Computed values

compound	space group	theory	result
Zr₁₂Au₄C₉Bi₆	P3̄1m	r2SCAN	density 9.36 g/cm³; energy above competing phases 73 meV/atom; cohesive energy 5.98 eV/atom; states at Fermi level 0.15 per eV per atom
Cu₃O₄	P4/mnc	r2SCAN+U	volume 11.3 Å³/atom